{"formula": "Ga4C3", "sg": "R-3m", "case": "neutral C vacancy (4-fold site), 28-atom cell", "xc": "AM05", "calculated energy gap between occupied and unoccupied states [eV]": 0.066}
{"formula": "MgCdPCl", "sg": "I212121", "case": "germanium at the phosphorus position (Ge_P), on 1 of 8 sublattice sites", "xc": "PBE0@PBE", "calculated energy gap between occupied and unoccupied states [eV]": 1.909, "net spin magnetic moment per cell [μ_B]": 1, "max. atomic spin moment m_s [μ_B]": 0.135}
{"formula": "HfSiC2", "sg": "P3m1", "case": "phosphorus at the carbon position (P_C) (site 3 of 6), x_P = 16.7%", "xc": "DFT-PBE", "calculated energy gap between occupied and unoccupied states [eV]": 0.000}
{"formula": "ferroelectric orthorhombic ZrO2", "case": "nitrogen at the oxygen position (N_O) (3-fold site), x_N = 6.25%", "xc": "HSE06@PBE", "calculated energy gap between occupied and unoccupied states [eV]": 2.619, "net spin magnetic moment per cell [μ_B]": 1, "max. atomic spin moment m_s [μ_B]": 0.265}
{"formula": "Al4TeSe2S", "sg": "P3m1", "case": "iodine at the selenium position (I_Se) (site 1 of 2), on 1 of 8 sublattice sites", "xc": "PBE+D3(BJ)", "remark": "doubtful: the moment doesn't fit the electron count, so bands are partly filled on this k-mesh", "calculated energy gap between occupied and unoccupied states [eV]": 0.000}
{"formula": "Ga2TeSe", "case": "Cd substituting for Ga (next to 1 Ga and 3 Te) in a sheet, 25% Cd", "xc": "DFT-PBEsol", "calculated energy gap between occupied and unoccupied states [eV]": 0.000}
{"formula": "MoSeTe", "sg": "P-6m2", "case": "bismuth at the tellurium position (Bi_Te), on 1 of 8 sublattice sites", "xc": "r2SCANh", "remark": "doubtful", "calculated energy gap between occupied and unoccupied states [eV]": 0.000}
{"formula": "ZnN2H4Se", "sg": "P21", "case": "neutral antisite nitrogen on the selenium sublattice (N_Se), 32-atom supercell", "xc": "PBE0", "calculated energy gap between occupied and unoccupied states [eV]": 2.403, "net spin magnetic moment per cell [μ_B]": 1, "max. atomic spin moment m_s [μ_B]": 0.593}
{"formula": "ordered Sn0.25Si0.25Ge0.5", "sg": "P3m1", "case": "neutral tin vacancy (V_Sn) (site 3 of 3), 36-atom supercell", "xc": "HSE03", "remark": "doubtful: the moment doesn't fit the electron count, so bands are partly filled on this k-mesh", "calculated energy gap between occupied and unoccupied states [eV]": 0.000, "net spin magnetic moment per cell [μ_B]": 1.394, "max. atomic spin moment m_s [μ_B]": 0.186}
{"formula": "ordered Ge0.25Si0.75", "sg": "Fmm2", "case": "phosphorus at the germanium position (P_Ge), on 1 of 8 sublattice sites", "xc": "DFT-PBEsol", "calculated energy gap between occupied and unoccupied states [eV]": 0.000}
{"formula": "MgCdHgTe3", "sg": "P3m1", "case": "gallium at the magnesium position (Ga_Mg), on 1 of 4 sublattice sites", "xc": "optB88-vdW", "remark": "doubtful: the moment doesn't fit the electron count, so bands are partly filled on this k-mesh", "calculated energy gap between occupied and unoccupied states [eV]": 0.000}
{"formula": "CdZnSeTe", "sg": "Cm", "xc": "rev-vdW-DF2", "calculated energy gap between occupied and unoccupied states [eV]": 0.050}
{"formula": "CdSnO3", "sg": "R32", "case": "neutral Sn vacancy, 30-atom cell", "xc": "rVV10", "remark": "doubtful", "calculated energy gap between occupied and unoccupied states [eV]": 0.106}
{"formula": "GaAl3P2Sb2", "sg": "R3m", "xc": "DFT-PBE", "calculated energy gap between occupied and unoccupied states [eV]": 0.000}
{"formula": "In2AlN3", "sg": "P3m1", "case": "germanium at the aluminum position (Ge_Al) (site 2 of 2), on 1 of 6 sublattice sites", "xc": "DFT-PBEsol", "calculated energy gap between occupied and unoccupied states [eV]": 0.000}
{"formula": "ordered Ge0.75Si0.25", "sg": "P63mc", "case": "antimony at the silicon position (Sb_Si), on 1 of 8 sublattice sites", "xc": "DFT-PBEsol", "calculated energy gap between occupied and unoccupied states [eV]": 0.000}
{"formula": "ordered Sn0.1Si0.4Ge0.5", "sg": "Cm", "case": "neutral germanium vacancy (V_Ge) (next to 4 Si), 30-atom supercell", "xc": "DFT-r2SCAN", "calculated energy gap between occupied and unoccupied states [eV]": 0.000}
{"formula": "ordered In0.75Ga0.25P", "sg": "Amm2", "case": "iron at the gallium position (Fe_Ga), on 1 of 4 sublattice sites", "xc": "DFT-PBEsol", "remark": "doubtful: the moment doesn't fit the electron count, so bands are partly filled on this k-mesh", "calculated energy gap between occupied and unoccupied states [eV]": 0.000}
{"formula": "BiSb3Te6", "sg": "Cm", "case": "silicon at the antimony position (Si_Sb) (site 3 of 3), on 1 of 9 sublattice sites", "xc": "PBE0", "calculated energy gap between occupied and unoccupied states [eV]": 0.000}
{"formula": "ordered Ge0.3Si0.7", "sg": "Cm", "case": "indium at the germanium position (In_Ge) (site 2 of 3), x_In = 16.7%", "xc": "RPBE", "calculated energy gap between occupied and unoccupied states [eV]": 0.000}
{"formula": "Ga6Al12P3Si2As13", "sg": "P31m", "case": "dopants on nearby sites", "xc": "DFT (LDA)", "calculated energy gap between occupied and unoccupied states [eV]": 0.000}
{"formula": "Li4PbSe2I2", "sg": "P4/mmm", "case": "antimony at the selenium position (Sb_Se), x_Sb = 25%", "xc": "HSE06+D3(BJ)", "calculated energy gap between occupied and unoccupied states [eV]": 0.993, "net spin magnetic moment per cell [μ_B]": 1, "max. atomic spin moment m_s [μ_B]": 0.268}
{"formula": "ordered Ge0.875Si0.125", "sg": "C2/m", "case": "neutral germanium vacancy (V_Ge) (site 4 of 5), 32-atom supercell", "xc": "GFN1-xTB (tight binding)", "calculated energy gap between occupied and unoccupied states [eV]": 0.000}
{"formula": "Ba3BAsO3", "sg": "P63/mmc", "case": "neutral copper interstitial (Cu_i), 32-atom supercell", "xc": "PBE0", "calculated energy gap between occupied and unoccupied states [eV]": 0.000}
{"formula": "ordered In0.5Ga0.5Se", "sg": "R3m", "xc": "DFT (LDA)", "calculated energy gap between occupied and unoccupied states [eV]": 0.129}
{"formula": "Sn2PtS6", "sg": "P-3m1", "case": "arsenic at the sulfur position (As_S) (site 1 of 3), on 1 of 24 sublattice sites", "xc": "DFT-r2SCAN", "remark": "doubtful: the moment doesn't fit the electron count, so bands are partly filled on this k-mesh", "calculated energy gap between occupied and unoccupied states [eV]": 0.000}
{"formula": "trigonal Te", "case": "neutral oxygen interstitial (O_i), 27-atom supercell", "xc": "DFT (LDA)", "calculated energy gap between occupied and unoccupied states [eV]": 0.028}
{"formula": "Pb2Bi2Te5", "sg": "P-3m1", "xc": "DFT-PBE", "calculated energy gap between occupied and unoccupied states [eV]": 0.000}
{"formula": "Ga3As2Sb", "sg": "P3m1", "case": "selenium at the arsenic position (Se_As) (site 1 of 2), on 1 of 8 sublattice sites", "xc": "DFT-r2SCAN", "calculated energy gap between occupied and unoccupied states [eV]": 0.000}
{"formula": "LaYH6O6", "sg": "P-6", "case": "neutral hydrogen vacancy (V_H) (site 2 of 2), 28-atom supercell", "xc": "mBJ", "calculated energy gap between occupied and unoccupied states [eV]": 3.896}
{"formula": "GeSSe", "sg": "P3m1", "case": "phosphorus at the sulfur position (P_S), on 1 of 9 sublattice sites", "xc": "optB88-vdW", "calculated energy gap between occupied and unoccupied states [eV]": 0.000}
{"formula": "Cu2GaScO4", "sg": "P-3m1", "case": "neutral gallium self-interstitial (Ga_i), 32-atom supercell", "xc": "DFT-PBEsol", "calculated energy gap between occupied and unoccupied states [eV]": 0.000}